Simulation summary

1. Sr$_{2}$NiCuAs$_{2}$ [#187]: HSE elastic constant C33 100.8 GPa, elastic constant C44 35.71 GPa, Poisson's ratio (Hill average) 0.264, longitudinal speed of sound in a polycrystal 4.537 km/s, transverse speed of sound in a polycrystal 2.568 km/s, elastic Debye temperature 303.2 K